Computed values

## I3 In1 Sn1 (space group C2/m)
MACE-MPA-0+D3(BJ) (machine-learned potential) results
volume: 39.3 Å³ per atom

## Ba6 Ge1 O2 Si1 (space group I-42m)
HSE06 results
volume: 30.8 Å³ per atom

## As2 Bi1 Hg4 K1 (space group P4mm)
r²SCAN results
volume: 28.0 Å³ per atom

## S6 Se1 Sn4 Te1 (space group R3m)
PET-OMat-S (machine-learned potential) results
volume: 26.0 Å³ per atom

## Hf1 Te3 Ti2 (space group P-62c)
PBEsol results
volume: 21.3 Å³ per atom

## Ta7 V6 (space group R-3m)
r2SCAN+rVV10 results
volume: 15.9 Å³ per atom

## Ag1 Nb1 Ni4 (space group F-43m)
PET-OMat-S (machine-learned potential) results
volume: 12.8 Å³ per atom

## As1 Cu1 Ga3 P1 Te2 (space group I212121)
HSE06 results
volume: 24.4 Å³ per atom

## Fe1 Ir8 Ru2 (space group Cm)
PBEsol results
remark: not the ground state
volume: 13.7 Å³ per atom

## Ag4Zn2Ga5 (space group C2/m)
PBEsol results
volume: 16.3 Å³ per atom

## Ba2 Mn1 O6 Sr1 (space group Fm-3m)
SevenNet-l3i5 (machine-learned potential) results
volume: 16.0 Å³ per atom

## Ba2 H2 S1 (space group P-3m1)
PET-MAD-S 1.6 (machine-learned potential) results
volume: 25.6 Å³ per atom

## Mo6 Nb2 W1 (space group C2/m)
MACE-MPA-0 (machine-learned potential) results
volume: 16.2 Å³ per atom

## Fe1 Ir4 Zn1 (space group P4/mmm)
r²SCAN results
remark: not the ground state; doubtful
volume: 13.9 Å³ per atom

## Cu3 Ga3 Pd1 (space group P63/m)
PBEsol results
volume: 13.4 Å³ per atom

## Nb1 Ni1 P1 Zr1 (space group P21/m)
r²SCAN results
volume: 15.5 Å³ per atom

## Cs2AsPS6 (space group Imm2)
WC results
volume: 28.3 Å³ per atom

## Se4 Sn1 Ta1 (space group C2/m)
HSE06+D3(BJ) results
volume: 23.2 Å³ per atom

## Au1 Ca1 La1 Zn1 (space group F-43m)
PET-OMAD-S (machine-learned potential) results
volume: 24.4 Å³ per atom

## Sc1 Zr8 (space group P6/mmm)
r²SCAN results
volume: 23.1 Å³ per atom

## Bi1 La1 Y1 (space group P4/nmm)
HISS results
volume: 32.5 Å³ per atom

## Ag1 Cr4 Se8 Zn1 (space group F-43m)
PBEsol results
volume: 20.4 Å³ per atom

## WMo2Ge6 (space group Fmmm)
r²SCAN results
volume: 15.1 Å³ per atom

## Be1 Cd2 Mg3 Se6 (space group P1)
r²SCAN results
volume: 25.2 Å³ per atom